Compound, Space group, System, Theory, Remark, Result
2H-aluminium nitride, -, germanium–sulfur defect pair (Ge_Al–S_N), PBE0, -, ε(+2/0) − Ev 4.27 eV; ε(0/−1) − Ev 5.67 eV; ε(−1/−2) − Ev 5.90 eV
Sr2CuO2Br, R-3m, substitutional nitrogen impurity at the oxygen site (N_O), HSE06, -, ε(+1/0) − Ev 0.74 eV; Ec − ε(+1/0) 3.44 eV; ε(0/−1) − Ev 2.34 eV; Ec − ε(0/−1) 1.84 eV
YCuTe2, P3m1, "substitutional nitrogen impurity at the tellurium site (N_Te), site 1b at 1/3 2/3 0.75", HSE06, -, ε(0/−1) − Ev 0.02 eV; Ec − ε(0/−1) 1.10 eV
CaGa2P2, P6_3/mmc, substitutional silicon impurity at the phosphorus site (Si_P), r²SCAN with HSE06 band edges, -, ε(0/−1) − Ev 0.01 eV; Ec − ε(0/−1) 0.75 eV
RhGeTe, Pbca, substitutional bromine impurity at the tellurium site (Br_Te), r²SCAN with HSE06 band edges, further charges may be stable, ε(+1/0) − Ev 0.65 eV; Ec − ε(+1/0) 0.01 eV
MgB9N, R-3m, hydrogen interstitial (H_i), r²SCAN with HSE06 band edges, further charges may be stable, ε(+1/−1) − Ev 1.45 eV; Ec − ε(+1/−1) 0.92 eV
Ag3Cu3P2S8, P1, "silver vacancy (V_Ag), site 1a at 0 0 0", r²SCAN with HSE06 band edges, -, ε(0/−1) − Ev 0.13 eV; Ec − ε(0/−1) 2.20 eV
Al3BC3, P6_3cm, "aluminum vacancy (V_Al), site 6c at 0.35 0 0.89", HSE06, further charges may be stable, ε(+3/+2) − Ev 0.73 eV; Ec − ε(+3/+2) 1.84 eV; ε(+2/−1) − Ev 0.81 eV; Ec − ε(+2/−1) 1.76 eV; ε(−1/−2) − Ev 0.98 eV; Ec − ε(−1/−2) 1.60 eV